DFT results

cubic ZrNbCo4 [No. 216], Sc_Zr center, 1 in 4 by SevenNet-l3i5 (machine-learned potential) => energy of substitution 0.1 eV
RhCo [P4/mmm], (101) surface, 10.5 Å film by DFT-r2SCAN => density of electronic states g(E) within roughly 0.2 eV on either side of the Fermi level 0.860 states/eV per atom, spin polarization ratio near the Fermi energy -57.36 %, largest atomic spin magnetic moment 2.255 μB
monoclinic PtCuAl4 [No. 12], Pt_Al (q = 0) center (next to 1 Cu and 3 Pt), 36-atom cell by DFT-PBEsol => density of electronic states g(E) within roughly 0.4 eV on either side of the Fermi level 0.357 states/eV per atom
tetragonal TiPd2Sn [No. 139] by PET-OMat-S (machine-learned potential) => bulk modulus K 141 GPa
SrPd5Bi2, slab model of the (001) surface, about 12 Å thick (on the ordered crystal's own axes), with As for the outermost Bi by AM05 => density of electronic states g(E) within roughly 0.2 eV on either side of the Fermi level 0.779 states/eV per atom
tetragonal Ta5W3 [No. 123], Zr_Ta center (site 3 of 3), 1 in 20 by DFT-r2SCAN => energy of substitution 0.8 eV
tetragonal SrAgSi [No. 119] by DFT-HSE06 => density of electronic states g(E) within roughly 0.4 eV on either side of the Fermi level 0.468 states/eV per atom
cubic ordered W0.5Mo0.5 (111) [No. 227], 7.3 Å film by DFT-PBEsol => E_surf 3.9 J m⁻²
cubic TiAl12 [No. 204] by PBEsol+DMFT => max. long-lived d moment (PM state) 0.265 μB, largest equal-time local magnetic moment of any d shell 1.684 μB, quasi-particle mass in units of the bare band mass 1.068
monoclinic Be8PO7 [No. 8], close pair by PBEsol+SOC (remark: doubtful: it includes the strain energy of another functional's geometry) => energy of the pair relative to the two isolated defects -4.590 eV
tetragonal Pb4SnSSe4 (100) [No. 87], 4.8 Å film by DFT (LDA) => VBM depth below vacuum 4.5 eV
monoclinic W2Mo3S4Se6 [No. 8], 2D form, 1 layer by r2SCAN+D3(BJ)-ATM => conduction band minimum below the vacuum level 4.0 eV
monoclinic GdNbO4 (gadolinium niobate) [No. 15], C_O center (3-fold site), 1 in 16 by DFT-PBEsol (remark: doubtful: a label or description may not fit the structure that was computed) => a-axis length 7.778 angstrom, c-axis length 5.409 angstrom, mean nearest-neighbor distance dNN of the dopant site 2.058 angstrom
Sr3HfFe2O9 [P-3m1], neutral Fe vacancy, 45-atom cell by r2SCAN+rVV10 => total magnetic moment per cell 16 μB, largest atomic spin magnetic moment 2.777 μB
rhombohedral Hf2ZrN2 (11-20) [No. 160], 11.2 Å film by HSE12s => workfunction 3.4 eV
triclinic Zr2Pd3Te10 [No. 2], Va_Te (q = 0) center (site 1 of 5), 30-atom cell by rVV10 => mean outward displacement of first-shell atoms from the defect site 0.318 angstrom, displacement d_max of the most displaced host atom 0.727 angstrom